DFT results

Calculations on the reaction O-SiCl3* + H2O2 → O-SiCl2(OOH)* + HCl (co-reactant's ligand exchange; following O-H* + SiCl4 → O-SiCl3* + HCl; the grafted Si is bonded to one O of the surface) on α-cristobalite SiO₂(101) slab with 4.9 single Si–OH groups per square nanometer of surface (cell area 1.63 nm²) with HSE06-D3(BJ)//r2SCAN+rVV10 yield a theoretical thin-slab Eg including surface states prior to reaction of 7.69 eV, a pre-reaction HOMO level of the slab relative to E_vac of -9.15 eV, an energy of the slab's lowest unoccupied state relative to the vacuum level before reaction of -1.46 eV, a theoretical band gap Eg of the thin slab with surface states at the transition-state geometry of 5.97 eV, a theoretical E_gap (thin slab, incl. surface states, after reaction, any gas product removed) of 7.46 eV and a highest occupied level of the slab relative to the vacuum level after the reaction and removal of any gaseous product of -9.02 eV. Calculations on the etch step (*Ge)3GeF + H(g) → (*Ge)2GeHF + *Ge• (H• breaking the Ge-Ge back bond) on Ge(111), with one F on each top Ge atom (1.25 nm² cell) with HSE06-D3(BJ)//r2SCAN+rVV10 (remark: a structure isn't fully relaxed; its k-points omit Γ, so the gap may be too wide) yield a theoretical Eg of the thin slab before reaction, surface states included of 1.72 eV, an E_HOMO (slab, before reaction, vs. vacuum) of -7.72 eV and a slab LUMO energy vs. vacuum before the reaction step of -6.00 eV.